Calculated properties

| compound | method | energy relative to the starting structure [eV] |
|---|---|---|
| Al2O3: the α-Al2O3(0001) surface with 2 Cl and 2 H added, structure 2cbee4 | PBEsol | 0.43 |
| TiN: the TiN(001) surface with 1 O, 1 Si, 2 Ti and 2 H added, and 1 N removed, structure 86999d | r2SCAN | -0.23 |
| HfO2: the (−111) surface of monoclinic HfO2 with 5 F and 1 H added, and 2 O removed, structure 5d88cf | r2SCAN | -0.22 |
| Si: the Si(001) surface with 1 B, 4 P and 1 H added, structure 01337e | PBEsol | -0.52 |
| SiO2: α-quartz with 1 O and 1 P added, and 1 Si removed, in charge state +1, structure 0089a8 | r2SCAN | -0.27 |
| GaN: GaN with 2 N added, in charge state +1, structure a12789 | r2SCAN | -0.31 |
| Ge: the Ge(001) surface with 1 Cl, 1 Ge, 1 S and 2 H added, structure 54e63f | PBEsol | -0.09 |
| MoS2: monolayer MoS2 with 4 O added, structure f151ca | PBEsol | -4.83 |